We ran r2SCAN+rVV10 on a free-standing α-Al2O3(01-12) slab (corundum, R-3c) with 5 cation layers (indexed with a = 4.8 Å, b = 4.8 Å, c = 13.0 Å, no adsorbates) (remark: not checked against measurements) and found that its surface stress along the cell's 4.75 Å edge (positive if tensile) is -1.14 N/m, its surface stress perpendicular to the cell's 4.75 Å edge (positive if tensile) is 0.87 N/m and its magnitude of the shear surface stress along the cell's 4.75 Å edge is 0.55 N/m.
We ran r2SCAN+rVV10 on C2H6/RuAl(110), clean surface (adsorbed as the whole molecule, 1.00 per square nanometre) and found that its deformation energy of the surface is 0.01 eV, its deformation energy of the adsorbate is 0.03 eV, its interaction energy of the deformed adsorbate and surface is -0.49 eV and its nonlocal dispersion term of the adsorption energy is -0.23 eV.
We ran scalar-relativistic ωB97M-V on an isolated pair of neutral Al and Fe atoms (lowest electronic state found, spin-unrestricted) (remark: unlike r2SCAN's) and found that its net number of unpaired spins (1.2 Å apart) is 1 and its net number of unpaired spins (1.3 Å apart) is 1.
When the abstraction reaction RhCl(CO)2 + SiH3 → Rh(CO)2 + SiH3Cl in the gas phase is calculated with PBE0-D3(BJ)//ωB97X-D3(BJ) (remark: the same calculation in ωB97M-V missed its lab check on activation energies; the saddle lies below the separated products), the activation enthalpy at 298 K (from separated reactants, doublet path) is -141.1 kJ/mol.
We ran r2SCAN-D4//PBE0-D3(BJ) on the gas-phase reaction AsH2(hmds) → AsH + SiMe3(NHSiMe3) (hmds: bis(trimethylsilyl)amido) (remark: not checked against measurements) and found that its reaction enthalpy at 298 K is 115.1 kJ/mol.
We ran r2SCAN + a Boltzmann size-effect model on fluorite-type PtGa2 (monocrystalline with (111) top facet, current flow along [10-1], zero surface specularity) (remark: not checked against measurements; its bulk resistivity comes from a calculation that missed its lab check) and found that its square-wire resistivity at 295 K (5 nm wide) is 28.1 μΩ cm, its square-wire resistivity at 295 K (10 nm wide) is 19.0 μΩ cm and its square-wire resistivity at 295 K (20 nm wide) is 14.6 μΩ cm.
When the loss of one H atom from adsorbed CH2N to the Rh(111) surface, leaving HCN* and H* is calculated with rev-vdW-DF2 (remark: not checked against measurements), the reaction energy (each species adsorbed separately) is 0.14 eV.
When the negative Frank partial dislocation in cubic Si [Fd-3m] (Burgers vector 1/3⟨111⟩, line along ⟨110⟩, fault plane (111), core structure: 5/7 ring, with every atom fourfold, dipole array with cores 16 Å apart) is calculated with dielectric-dependent r2SCAN hybrid on r2SCAN geometries (remark: the same calculation in r2SCAN missed its lab check; the structures' cores lie at unlike spacings), the core energy above that of the lowest structure in r2SCAN is 0.074 eV/Å.
When the reaction [O]* + MoO2Cl2 → Cl* + [O]MoO2Cl* at a full inhibitor layer of pivalic acid (bound by tBuCOOH → C5H9O* + O* + ½ H2; 2.6 per nm²) on clean (110) facet of Mo (1.54 nm² surface unit cell) is calculated with rev-vdW-DF2//r2SCAN+rVV10 (remark: not checked against measurements), the reaction energy (from the separated reactants to the adsorbed products) is -0.95 eV and the reaction energy (from the separated reactants to the separated products) is 3.08 eV.
We ran r2SCAN meta-GGA on Ru on Al's site in α-AlF3 [R-3c] (remark: the spin is unsure) and found that its local moment on the Ru atom (charge 0, in its PAW sphere) is 0.89 μB.
When a Cl dopant on an O site (Cl_O) in C-type Y2O3 (charge +1, atom: O with 4 Y at 2.14 to 2.36 Å, 4.7 Å from the defect) is calculated with r2SCAN meta-GGA, the Bader charge of O (ground state) is -1.45 e and the change in the Bader charge of O (from the perfect crystal) is 0.02 e.
When the reaction Ge2H6(g) → GeH3* + GeH3* (dissociative adsorption) at the two atoms of one dimer (bare Si and bare Si) on H-covered silicon (001) surface with 2×1 periodicity, apart from the reaction site, containing one subsurface C atom just under the reaction site (surface cell area 2.36 nm²) is calculated with transition-state theory on HSE06-D3(BJ)//r2SCAN+rVV10 (remark: r2SCAN+rVV10 missed its lab check on barriers; a lower path may exist), the log10 of the rate constant of crossing the barrier in s⁻¹ (from the adsorbed state, 800 °C) is 8.7 and the log10 of the rate constant of crossing the barrier in s⁻¹ (from the adsorbed state, 1000 °C) is 9.2.
When the gas-phase reaction Nb(CH3O)5 → NbO(CH3O)4 + CH3 is calculated with CCSD(T)//PBE0-D3(BJ) (remark: not checked against measurements), the reaction enthalpy at 298 K is 341.0 kJ/mol.
When the reaction MoO2Cl2 → MoO2Cl* + Cl* (dissociative adsorption) on bare InP film surface, (110) orientation (surface cell area 1.47 nm²) is calculated with r2SCAN+rVV10 (remark: not checked against measurements), the adsorption energy before reaction (negative if bound) is -1.60 eV and the reaction energy (from the separated reactants to the product) is -2.01 eV.
When an ordered alloy with B on 1 of 16 Ge sites in Ge [Fd-3m] (neutral Ge15B cell of symmetry F-43m, in tension along [111], other stresses relaxed) is calculated with r2SCAN meta-GGA, the transverse strain (along [1-10], at 14.4% tensile strain) is -1.6 %, the transverse strain (along [1-10], at 15% tensile strain) is -1.6 %, the transverse strain (along [1-10], at 15.6% tensile strain) is -1.6 %, the transverse strain (along [1-10], at 16.2% tensile strain) is -1.5 % and the transverse strain (along [1-10], at 17.5% tensile strain) is -1.6 %.
We ran B3LYP-D4/C-PCM on the first intermediate in the aqueous cleavage of the Ga-As bond of Ga(OH)2(H2O)-AsH2 (a cluster model of GaAs) by acetic acid (3 further explicit waters, etchant at 1 mol/L, a path on which the metal first binds the new group; at this point: with the bond whole and no new group other than water on the metal) and found that its Ga-As distance (bond to the leaving group) is 2.497 Å.
When an O atom (bonded to 1 In, 2 Ga and 1 Zn; 2.77 Å from the defect) at an O vacancy holding one H (charge +1; as H on metal; the missing O was bonded to 1 Ga and 2 Zn; nearest metals Ga at 1.9 Å, Zn at 2.0 Å, Zn at 2.3 Å, In at 3.0 Å and Ga at 3.4 Å) in amorphous In-Ga-Zn oxide (In:Ga:Zn = 5:1:3) is calculated with r2SCAN meta-GGA (remark: such values missed their lab check; a learned potential made the glass), the quadrupole coupling C_Q of ¹⁷O is 3.42 MHz and the field-gradient asymmetry η is 0.56.
We ran HSE06+D3(BJ)//r2SCAN+rVV10 on a 2-atom tantalum nucleus on the clean monoclinic HfO2(-111) surface (adsorption only, no surface reaction) (remark: the same calculation in r2SCAN+rVV10 missed its lab check; rests on an intact structure that is metastable against reacting with the surface; the heaped form may be barely stable, or a saddle) and found that its energy of the heaped or upright form less the flat-lying form is 2.77 eV.
When an extra Mo atom in amorphous Ta4N (relaxed from the largest voids, mean over sites) is calculated with RPBE on r2SCAN geometries (remark: not checked against measurements; a learned potential made the glass), the solution energy (against bulk Mo) is 0.41 eV.
We ran HSE06 ΔSCF on r2SCAN+rVV10 geometries on a C atom (in C8H22HfN3; bonded to 3 H and C; one of 4 alike) of the adsorbed product of the step O-Hf(NEt2)3* + NH3 → O-Hf(NH2)(NEt2)2* + HNEt2 (earlier: Hf(NEt2)4 binds at O-H and loses NEt2 as HNEt2) on α-cristobalite SiO2(101) slab with single (Q3) silanols at a coverage of 4.9 nm⁻² (adsorbed at a surface density of 0.61 × 10¹⁴ per cm²) (remark: not checked against measurements; the product may have lower forms) and found that its core-level C 1s binding-energy shift (relative to C bonded to 3 H and C in gaseous Hf(NEt2)4) is -0.05 eV.
When the aqueous conversion of [In(C8H5O4)(OH)(H2O)4]⁺ (octahedral, singlet, ligand bound by 1 carboxyl O, protonated at carboxyl O) to [In(C8H4O4)(H2O)5]⁺ (pentagonal bipyramidal, singlet, ligand bound by 2 carboxyl O) (balanced by liquid water; ligand, in any protonation state: phthalate) is calculated with r2SCAN-D4/SMD//B3LYP-D4 with no outer waters (remark: not checked against measurements), the standard Gibbs energy change at 25 °C is 5.5 kJ/mol.
When MoCl5 adsorbed on a full inhibitor layer of 3-hexyne (bound by hexyne → C6H9* + ½ H2; 3.2 per nm²) on clean (0001) facet of Ru (1.57 nm² surface unit cell, gas-phase pressure of 10 Pa) is calculated with transition-state theory on optB88-vdW//r2SCAN+rVV10 (remark: not checked against measurements; each molecule is taken to wait as the bound ion; the adsorbed precursor is ionized, so this holds only at about one per cell; with estimated vibrations), the log10 of the equilibrium fractional coverage by the intact molecule, ignoring reactions (400 °C) is -2.3.
We ran ωB97X-D3(BJ) on gaseous WF5(NHMe) (name: pentafluoro(methylamido)tungsten) and found that its Hirshfeld charge on the W atom is 0.91 e, its least positive Hirshfeld charge on one F atom is -0.21 e, its most positive Hirshfeld charge on one F atom is -0.15 e and its Hirshfeld charge on the methylamido ligand is 0.04 e.
We ran DFT-LDA on indium-doped wurtzite GaN (16.7% of cation sites) ((0001) film, equibiaxial strain +3%, one SQS realization, cell contents Ga40In8N48) (remark: not checked against measurements) and found that its electromechanical coupling kt² is 4.8 %.